Calculated properties

[PBEsol] In2GaP2Sb in P3m1: formation energy per atom = -0.10 eV atom⁻¹